Computed values

Compound	Space group	System	Method	Remark	Result	measured
Bi2InSbTe6	Cm	sheet, 2 layers	PBE+D3(BJ)	doubtful	electron effective mass m* 0.36 m0	-
SnZnS<sub>2</sub>	R3m	two-dimensional structure, 2 layers	PBE0@PBE	doubtful	E<sub>vac</sub> − E<sub>CBM</sub> 3.85 eV	-
Hg<sub>4</sub>Te<sub>3</sub>Se	P-43m	neutral antisite selenium on the mercury sublattice, 32-atom cell, from the pure elements	MACE-MPA-0 (machine-learned potential)	-	formation enthalpy 1.13 eV	-
Ga<sub>2</sub>Se<sub>2</sub>Te	R-3m	two-dimensional structure, 1 layer	PET-OMat-S (machine-learned potential)	doubtful: it includes the strain energy of another functional's geometry	formation energy -0.33 eV per atom	-
cubic SbNa3	Fm-3m	(110) surface, 10.7 Å film	HSE06@PBE	-	calculated band gap 0.76 eV	SbNa3 (hexagonal, Na3As type, P63/mmc): band gap = 1.1 eV (n-type)
cubic strontium fluoride(1 1 1)	Fm-3m	13.5 Å film	PBEsol+D3(BJ)	-	calculated minimum direct band gap 6.414 eV	-
IrMn<sub>3</sub>N	Pm-3m	-	r²SCAN+SOC	doubtful	DOS within ~0.4 eV of E<sub>F</sub> 1.250 states/eV per atom	-
Ag<sub>2</sub>Na<sub>3</sub>Cl<sub>5</sub>	C2/m	-	PBE	-	average volume per atom 22.6 Å^3/atom	-